Computed values

| crystal | symmetry | functional | result |
|---|---|---|---|
| Mn$_2$YGe$_2$ | No. 139 | r²SCAN | single-axis rms displacement u$_{rms}$ (Y, 298 K) 0.085 Å; single-axis rms displacement u$_{rms}$ (Mn, 298 K) 0.084 Å; single-axis rms displacement u$_{rms}$ (Ge, 298 K) 0.081 Å |
| MnAlGe (manganese aluminum germanide) | No. 62 | r²SCAN | single-axis rms displacement u$_{rms}$ (Mn, 298 K) 0.078 Å; single-axis rms displacement u$_{rms}$ (Al, 298 K) 0.089 Å; single-axis rms displacement u$_{rms}$ (Ge, 298 K) 0.083 Å |
| K$_2$MnF$_5$·H$_2$O | No. 11 | r²SCAN+U | single-axis rms displacement u$_{rms}$ (K, 298 K) 0.159 Å; single-axis rms displacement u$_{rms}$ (Mn, 298 K) 0.116 Å; single-axis rms displacement u$_{rms}$ (O, 298 K) 0.180 Å; single-axis rms displacement u$_{rms}$ (H, 298 K) 0.201 Å; single-axis rms displacement u$_{rms}$ (F, 298 K) 0.174 Å |
| Nb$_3$Te$_2$ | No. 139 | r²SCAN+rVV10 | single-axis rms displacement u$_{rms}$ (Nb, 298 K) 0.080 Å; single-axis rms displacement u$_{rms}$ (Te, 298 K) 0.088 Å |
| Sr2CaS3 | Immm | r²SCAN+rVV10 | single-axis rms displacement u$_{rms}$ (Sr, 298 K) 0.088 Å; single-axis rms displacement u$_{rms}$ (Ca, 298 K) 0.095 Å; single-axis rms displacement u$_{rms}$ (S, 298 K) 0.091 Å |
| ZnSrSbF | No. 129 | r²SCAN | single-axis rms displacement u$_{rms}$ (Sr, 298 K) 0.113 Å; single-axis rms displacement u$_{rms}$ (Zn, 298 K) 0.132 Å; single-axis rms displacement u$_{rms}$ (Sb, 298 K) 0.113 Å; single-axis rms displacement u$_{rms}$ (F, 298 K) 0.118 Å |
| orthorhombic Cu1 Dy2 Rb1 Se4 | Cmcm, No. 63 | r²SCAN+rVV10 | single-axis rms displacement u$_{rms}$ (Rb, 298 K) 0.121 Å; single-axis rms displacement u$_{rms}$ (Dy, 298 K) 0.092 Å; single-axis rms displacement u$_{rms}$ (Cu, 298 K) 0.119 Å; single-axis rms displacement u$_{rms}$ (Se, 298 K) 0.096 Å |
| Ni$_6$La$_6$P$_{17}$ | No. 217 | r²SCAN | single-axis rms displacement u$_{rms}$ (La, 298 K) 0.079 Å; single-axis rms displacement u$_{rms}$ (Ni, 298 K) 0.076 Å; single-axis rms displacement u$_{rms}$ (P, 298 K) 0.074 Å |
| GaPtU | No. 189 | r²SCAN | single-axis rms displacement u$_{rms}$ (U, 298 K) 0.075 Å; single-axis rms displacement u$_{rms}$ (Pt, 298 K) 0.080 Å; single-axis rms displacement u$_{rms}$ (Ga, 298 K) 0.083 Å |
| trigonal Ag1 Te2 Tm1 | P-3m1, No. 164 | r²SCAN+rVV10 | single-axis rms displacement u$_{rms}$ (Ag, 298 K) 0.165 Å; single-axis rms displacement u$_{rms}$ (Tm, 298 K) 0.097 Å; single-axis rms displacement u$_{rms}$ (Te, 298 K) 0.097 Å |
| RuAg$_3$Ca$_2$O$_6$ | No. 12 | r²SCAN | single-axis rms displacement u$_{rms}$ (Ag, 298 K) 0.128 Å; single-axis rms displacement u$_{rms}$ (Ca, 298 K) 0.096 Å; single-axis rms displacement u$_{rms}$ (Ru, 298 K) 0.069 Å; single-axis rms displacement u$_{rms}$ (O, 298 K) 0.090 Å |
| Ba$_3$Te$_2$O$_9$ | No. 194 | r²SCAN | single-axis rms displacement u$_{rms}$ (Ba, 298 K) 0.095 Å; single-axis rms displacement u$_{rms}$ (Te, 298 K) 0.070 Å; single-axis rms displacement u$_{rms}$ (O, 298 K) 0.100 Å |
| Ga$_2$NiGeO$_6$ | No. 15 | r²SCAN+U | single-axis rms displacement u$_{rms}$ (Ni, 298 K) 0.063 Å; single-axis rms displacement u$_{rms}$ (Ga, 298 K) 0.062 Å; single-axis rms displacement u$_{rms}$ (Ge, 298 K) 0.056 Å; single-axis rms displacement u$_{rms}$ (O, 298 K) 0.071 Å |
| kesterite SnZnAg$_2$Te$_4$ | - | r²SCAN+rVV10 | single-axis rms displacement u$_{rms}$ (Ag, 298 K) 0.178 Å; single-axis rms displacement u$_{rms}$ (Zn, 298 K) 0.146 Å; single-axis rms displacement u$_{rms}$ (Sn, 298 K) 0.121 Å; single-axis rms displacement u$_{rms}$ (Te, 298 K) 0.133 Å |
| K3ScSb2O6 | P-3m1 | r²SCAN | single-axis rms displacement u$_{rms}$ (K, 298 K) 0.113 Å; single-axis rms displacement u$_{rms}$ (Sc, 298 K) 0.079 Å; single-axis rms displacement u$_{rms}$ (Sb, 298 K) 0.077 Å; single-axis rms displacement u$_{rms}$ (O, 298 K) 0.114 Å |
| HfO$_2$ (hafnium oxide) | No. 29 | r²SCAN | single-axis rms displacement u$_{rms}$ (Hf, 298 K) 0.052 Å; single-axis rms displacement u$_{rms}$ (O, 298 K) 0.068 Å |
| ordered Ba$_{0.5}$Sr$_{0.5}$F | No. 166 | r²SCAN | single-axis rms displacement u$_{rms}$ (Ba, 298 K) 0.110 Å; single-axis rms displacement u$_{rms}$ (Sr, 298 K) 0.120 Å; single-axis rms displacement u$_{rms}$ (F, 298 K) 0.128 Å |
| PdCoF$_6$ | No. 148 | r²SCAN+U | single-axis rms displacement u$_{rms}$ (Co, 298 K) 0.081 Å; single-axis rms displacement u$_{rms}$ (Pd, 298 K) 0.073 Å; single-axis rms displacement u$_{rms}$ (F, 298 K) 0.106 Å |
| Ca$_2$SiO$_4$ (dicalcium silicate) | No. 14 | r²SCAN | single-axis rms displacement u$_{rms}$ (Ca, 298 K) 0.081 Å; single-axis rms displacement u$_{rms}$ (Si, 298 K) 0.070 Å; single-axis rms displacement u$_{rms}$ (O, 298 K) 0.090 Å |
| B$_6$P (boron subphosphide) | No. 166 | r²SCAN | single-axis rms displacement u$_{rms}$ (B, 298 K) 0.057 Å; single-axis rms displacement u$_{rms}$ (P, 298 K) 0.049 Å |
| ThGeO$_4$ (thorium germanate) | No. 141 | r²SCAN | single-axis rms displacement u$_{rms}$ (Th, 298 K) 0.063 Å; single-axis rms displacement u$_{rms}$ (Ge, 298 K) 0.064 Å; single-axis rms displacement u$_{rms}$ (O, 298 K) 0.091 Å |
| GaAsO$_4$ (gallium arsenate) | No. 20 | r²SCAN | single-axis rms displacement u$_{rms}$ (Ga, 298 K) 0.103 Å; single-axis rms displacement u$_{rms}$ (As, 298 K) 0.098 Å; single-axis rms displacement u$_{rms}$ (O, 298 K) 0.129 Å |
| MnLaO$_4$ | No. 14 | r²SCAN+U | single-axis rms displacement u$_{rms}$ (La, 298 K) 0.080 Å; single-axis rms displacement u$_{rms}$ (Mn, 298 K) 0.075 Å; single-axis rms displacement u$_{rms}$ (O, 298 K) 0.106 Å |
| ScAlIrO6 | P-31c | r²SCAN | single-axis rms displacement u$_{rms}$ (Sc, 298 K) 0.068 Å; single-axis rms displacement u$_{rms}$ (Al, 298 K) 0.063 Å; single-axis rms displacement u$_{rms}$ (Ir, 298 K) 0.051 Å; single-axis rms displacement u$_{rms}$ (O, 298 K) 0.070 Å |
| SnMg$_6$O$_8$ | No. 225 | r²SCAN | single-axis rms displacement u$_{rms}$ (Mg, 298 K) 0.071 Å; single-axis rms displacement u$_{rms}$ (Sn, 298 K) 0.051 Å; single-axis rms displacement u$_{rms}$ (O, 298 K) 0.067 Å |
| NaCl-type yttrium antimonide | - | r²SCAN+rVV10 | single-axis rms displacement u$_{rms}$ (Y, 298 K) 0.086 Å; single-axis rms displacement u$_{rms}$ (Sb, 298 K) 0.082 Å |
| YO(NO3) | Pcca | r²SCAN+rVV10 | single-axis rms displacement u$_{rms}$ (Y, 298 K) 0.071 Å; single-axis rms displacement u$_{rms}$ (N, 298 K) 0.088 Å; single-axis rms displacement u$_{rms}$ (O, 298 K) 0.107 Å |
| VLa$_3$O$_6$ | No. 36 | r²SCAN+U | single-axis rms displacement u$_{rms}$ (La, 298 K) 0.075 Å; single-axis rms displacement u$_{rms}$ (V, 298 K) 0.076 Å; single-axis rms displacement u$_{rms}$ (O, 298 K) 0.093 Å |
| PdTl$_2$Cl$_4$ | No. 123 | r²SCAN+rVV10 | single-axis rms displacement u$_{rms}$ (Tl, 298 K) 0.173 Å; single-axis rms displacement u$_{rms}$ (Pd, 298 K) 0.139 Å; single-axis rms displacement u$_{rms}$ (Cl, 298 K) 0.162 Å |
| HfRhCa$_2$O$_6$ | No. 14 | r²SCAN | single-axis rms displacement u$_{rms}$ (Ca, 298 K) 0.083 Å; single-axis rms displacement u$_{rms}$ (Rh, 298 K) 0.049 Å; single-axis rms displacement u$_{rms}$ (Hf, 298 K) 0.056 Å; single-axis rms displacement u$_{rms}$ (O, 298 K) 0.080 Å |
| orthorhombic As1 Li1 O4 Rb2 | Cmc2_1, No. 36 | r²SCAN | single-axis rms displacement u$_{rms}$ (Rb, 298 K) 0.139 Å; single-axis rms displacement u$_{rms}$ (Li, 298 K) 0.129 Å; single-axis rms displacement u$_{rms}$ (As, 298 K) 0.104 Å; single-axis rms displacement u$_{rms}$ (O, 298 K) 0.139 Å |
| orthorhombic Ba1 P2 Sr1 Zn1 | Cmc2_1, No. 36 | r²SCAN+rVV10 | single-axis rms displacement u$_{rms}$ (Ba, 298 K) 0.107 Å; single-axis rms displacement u$_{rms}$ (Sr, 298 K) 0.095 Å; single-axis rms displacement u$_{rms}$ (Zn, 298 K) 0.115 Å; single-axis rms displacement u$_{rms}$ (P, 298 K) 0.094 Å |